gaseous AsHF2, name: difluoroarsine by binary-encounter-Bethe (BEB) theory on G0W0 levels//ωB97X-D3(BJ) (remark: not checked against measurements) -> ionization rate constant Kiz for Maxwellian electrons at Te = 2 eV 5.6e-17 m³/s, ionization rate constant Kiz for Maxwellian electrons at Te = 3 eV 6e-16 m³/s, ionization rate constant Kiz for Maxwellian electrons at Te = 5 eV 5e-15 m³/s, ionization rate constant Kiz for Maxwellian electrons at Te = 10 eV 3.2e-14 m³/s
rutile titanium dioxide (P4_2/mnm), Tc substitutional on Ti, charge -2, spin 3/2, about Cs symmetry, nucleus: Tc with 6 O at 1.97 to 2.06 Å, part of the defect and with the most spin by PBEsol on HSE06 geometries (remark: this charge is never the stable one) -> integrated spin magnetization in the atom's Voronoi volume 1.486 electrons
Si DB backed by three O atoms near the Si0.75Ge0.25(001)/SiO2 interface, Si0.75Ge0.25 strained to Si, 3.6 Å into the amorphous SiO2 from interface 2, total charge 0, reaction: Si• + NH3 → Si-NH2 + H by HISS + transition-state theory with a kT/h prefactor (remark: one path at one site in one model; the bonds that change differ from those named; more than one step, with one saddle converged; the products have a lower arrangement; not checked against measurements) -> log10(k_rev/s⁻¹) with zero-point energy correction at 125 °C 7.7, log10(k_rev/s⁻¹) with zero-point energy correction at 400 °C 10.1
beta-silicon nitride, O substitutional on N neighboring a N vacancy defect, on N bonded to 3 Si at 1.73 Å on average and N bonded to 3 Si at 1.74 Å on average, magnetization 0 μB per cell at charge 0 and 1 μB per cell at charge -1, not the lowest-energy form at charge 0 by DD-r2SCAN (remark: from an extrapolated curve; such barriers missed their lab check, and real ones can be far lower) -> classical barrier for electron capture at charge state 0 (configuration-coordinate diagram) 1.07 eV
gaseous AsH2(hmds), name: (bis(trimethylsilyl)amino)arsine by G0W0@ωB97X-D3(BJ)//ωB97X-D3(BJ) -> IE of occupied level 1, numbered from the top with degenerate levels merged 9.0 eV, IE of occupied level 2, numbered from the top with degenerate levels merged 9.5 eV, IE of occupied level 3, numbered from the top with degenerate levels merged 10.7 eV, IE of occupied level 4, numbered from the top with degenerate levels merged 11.4 eV, IE of occupied level 5, numbered from the top with degenerate levels merged 12.0 eV, IE of occupied level 6, numbered from the top with degenerate levels merged 12.7 eV
clean (110) surface of molybdenum, band of the wag of CH2 bonded to two Mo and N (mixed with the rock of CH3 bonded to N; one mode per cell) at the reacting site after the step NMe2* → MeN=CH2* + H* (earlier: NMe2 is adsorbed alone), 1.1 nm² supercell by r2SCAN+rVV10 (remark: the product may have lower forms) -> relative weight of the specified vibration in the band 39 %
non-crystalline Ga-Zn oxide of metal composition Ga:Zn = 1:2, O atom (bonded to 1 Ga and 2 Zn; 3.33 Å from the defect) at an O vacancy with one H 2.4 Å away (charge -1; as H on metal; the missing O was bonded to 1 Ga and 3 Zn; the metals nearest to the vacant site are Zn at 1.6 Å, Ga at 1.8 Å, Zn at 2.0 Å, Zn at 2.5 Å and Zn at 3.5 Å) by r²SCAN (remark: not checked against measurements; a learned potential made the glass; metals trap two of the electrons, and in HSE06 such forms are almost never as stable as charge +1; without the cell's charged background, about 0.2 eV higher per unit of positive charge; with the core hole its sign may differ) -> initial-state O 1s core-level binding energy shift relative to the O average in the defect-free film -0.07 eV, change in the atom's initial-state O 1s binding energy on introducing the defect -0.04 eV
HF2⁻-induced splitting of the Ti–O bond in a water-solvated titanium silicate cluster (TiF3-OSi(OH)3), 1 M etchant, 3 more waters treated explicitly, bond from the metal to the incoming group forms first by r2SCAN-D4/SMD//B3LYP-D4 (remark: this method missed its lab check; includes the metal's uptake of water; the metal may hold too few waters; forms with a further bridge, which can be much lower, were left out) -> G_rel of the 4th TS (Ti–O bond-breaking step, 25 °C, separated reactants as reference) -64.8 kJ mol⁻¹, G(product complex) − G(separated reactants) at 25 °C -95.2 kJ mol⁻¹
SiO2(101) (α-cristobalite, 4.9 single silanols/nm²), band of the Si-O stretch of OH bonded to Si (the higher in wavenumber of 2 such; 3 modes per cell) at the reacting site after the step O-SiMe3* + Sn(NMe2)4 → O-Sn(NMe2)3* + SiMe3(NMe2) (earlier: SiMe3(NMe2) binds at O-H and loses NMe2 as HNMe2), 1.6 nm² supercell by r2SCAN+rVV10 (remark: such values missed their lab check in r2SCAN+rVV10; the product may have lower forms) -> intensity-weighted average harmonic wavenumber 964 1/cm, harmonic wavenumber after deuteration (H → D) 951 1/cm
adsorbed SiCl4 on iPr-dad-precovered (0.6 nm⁻²) Co/Si-terminated CoSi(100), 1.56 nm² cell, iPr-dad: 1,4-diisopropyl-1,4-diazabutadiene by optB88-vdW//rev-vdW-DF2 (remark: the same calculation in rev-vdW-DF2 missed its lab check on clean surfaces) -> adsorption energy (negative values indicate binding) -0.82 eV
H loss from adsorbed CH3OH to give CH3O* and H* on Ir(111) after preadsorption of 1.9 C5H5 per nm², 1.61 nm² surface supercell by harmonic transition-state theory on rev-vdW-DF2 (remark: this method missed its lab check on clean surfaces' barriers; the layer has a lower arrangement that the search missed) -> 200 °C forward rate constant, log10(k/s⁻¹) 6.6, 300 °C forward rate constant, log10(k/s⁻¹) 7.4, 400 °C forward rate constant, log10(k/s⁻¹) 8.0, log10 of the reverse rate constant in s⁻¹ at 300 °C, per site at unit coverages 7.5
Si vacancy with added 2 H near the interface of SiO2 on the polar faces of 4H-SiC, 0.7 Å deep in 4H-SiC, interface 1, Si-face (0001) 4H-SiC/SiO2 by HISS (remark: one site in one model; one charge is only metastable; the passivant doesn't stay bonded at the defect; the defect moves or rebonds away from this site; includes a wider rearrangement of the stack; its depth differs with its charge; a broken-symmetry spin state; the same calculation in HSE06 missed its lab check) -> trap energy ET − EV for the +2/0 transition, with EV of 4H-SiC -0.41 eV
P21/c monoclinic phase of Hf0.5Zr0.5O2 with Sr dopants on 6.25% of cation sites and Ta co-dopants on 12.5%, stress-free, Hf13Zr13Ta4Sr2O64 SQS supercell, one configuration by r2SCAN+rVV10 -> mean Bader net atomic charge on tantalum 3.02 e, mean Bader net atomic charge on hafnium 2.72 e, mean Bader net atomic charge on zirconium 2.68 e, mean Bader net atomic charge on strontium 1.59 e, mean Bader net atomic charge on oxygen -1.34 e
a Ge dangling bond (backed by two O and one Ge) near the interface of GeO2 on Ge(001) (model 2), 1.1 Å into the amorphous GeO2 from interface 1, total charge 0, reaction: Ge-H + HF → Ge-F + H2 by HSE (remark: one path at one site in one model; not checked against measurements) -> energy of the initial state with respect to a lone neutral passivated site and a free HF molecule -0.07 eV, energy at the top of the reaction barrier, taking the isolated uncharged passivated site plus HF in vacuum as zero 1.63 eV, product-state energy referenced to the isolated neutral passivated defect and gaseous HF 0.34 eV, reaction energy for infinitely separated reactants and products -0.32 eV
RuO2 (P42/mnm), rutile-type structure, in tension along [100], other stresses relaxed by r²SCAN (remark: run without spin, though a magnetic state lies lower at the highest stress) -> true tensile stress σ at ε = 15% 26.9 GPa
tantalum hemicarbide (Ta2C) (P-3m1), vacancy-assisted vanadium migration, Ta-site species + V_Ta pair, chemical-potential range cut off by elemental precipitation or spontaneous vacancies, stability against other compounds not imposed by optB86b-vdW on r2SCAN geometries (remark: the same calculation in r2SCAN missed its lab check; diffusion in real samples may be far faster) -> Ea for diffusion, equilibrium cv, Ta-rich 8.51 eV, Ea for diffusion, equilibrium cv, C-rich 7.52 eV